Ga-Zn-O in the amorphous phase (Ga:Zn at. ratio 1:2), O atom (bonded to 2 Ga and 1 Zn; 3.27 Å from the defect) at interstitial H (charge -1; as a hydroxyl; nearest metals Ga at 2.4 Å, Ga at 2.5 Å, Zn at 2.8 Å, Ga at 2.8 Å and Zn at 3.3 Å) by r²SCAN (remark: such values missed their lab check; a learned potential made the glass; it may ionize in a larger cell; metals trap two of the electrons, and in HSE06 such forms are almost never as stable as charge +1; includes a lasting rearrangement of the glass) → quadrupole coupling C_Q of ¹⁷O 4.55 MHz, field-gradient asymmetry η 0.72
reaction Ti(C6H6)2* → Ti(cyclo[CCHCHCHCHCH])(C6H6)* + H* on Si/Ti-terminated Ti5Si3(0001) by rev-vdW-DF2 (remark: this method puts whole depositions too far uphill; the program warned about an electronic state) → reaction energy (each species adsorbed separately) -2.62 eV